Calculated properties

Crystal	Symmetry	Functional	Remark	net magnetization [μB per atom]
FeThI5Br	P-1	r2SCAN+U+rVV10	-	0.00
Ta7Ni6Os3B2	Amm2	DFT (PBE)	-	0.00
SmMg3Rh4	P4/mmm	r2SCAN meta-GGA	4f moments left out	0.00
KClO3 phase I	-	HSE06 hybrid DFT	-	0.00
GdBiO3	R-3	r2SCAN meta-GGA	-	0.00
La6Y3Ni	Cmcm	DFT (PBE)	-	0.00
osarsite (OsAsS)	P21/c	r2SCAN meta-GGA	-	0.00
V2C	Pbcn	r2SCAN meta-GGA	-	0.00
CaMnTc2O6	Pc	r2SCAN+U	-	0.00
Cs2Cu3V2Se8	C2	r2SCAN meta-GGA	-	0.00
TiMo4B15	P-62m	DFT (PBE)	-	0.00
PuCoH8	Fm-3m	r2SCAN meta-GGA	-	0.00
U2OSe2	Pnma	r2SCAN+rVV10	the magnetic order is undecided	1.20
ThTaN3	Pm-3m	r2SCAN+rVV10	-	0.00
ZrGe2O6	C2/m	HSE06 hybrid DFT	-	0.00
CoAl2	Fd-3m	r2SCAN meta-GGA	-	0.00
EuB2O3F2	Pnma	r2SCAN meta-GGA	-	0.88
CuMnF4	C2/m	DFT (PBE)	-	0.67
TiPtBe2	Fm-3m	r2SCAN meta-GGA	the magnetic order is undecided	0.04
BaAgO2	P4/mmm	r2SCAN meta-GGA	the magnetic order is undecided	0.03
NaFeTi3O8	Cm	r2SCAN+U	-	0.00
Sn16ICl8F55	Pm	r2SCAN+rVV10	-	0.00
EuIr2As2	I4/mmm	r2SCAN meta-GGA	-	0.00
Cs2NaVS4	Fddd	r2SCAN+rVV10	-	0.00
NiCoCl4	Imma	r2SCAN+U+rVV10	-	0.83
V5F17	C2/m	r2SCAN+U	the magnetic order is undecided	0.36
Rb2CrCl4F2	I4/mmm	r2SCAN+rVV10	-	0.00
Eu2I3Br	Pmc21	r2SCAN+rVV10	the magnetic order is undecided	2.33
K4Mn3F11	Pm	r2SCAN+U	-	0.22
Re7CoN2	Pmm2	r2SCAN meta-GGA	-	0.00
YCuMgSeS2	Cmcm	HSE06 hybrid DFT	-	0.00
MoFeCo4Ga2	R-3m	r2SCAN meta-GGA	-	1.00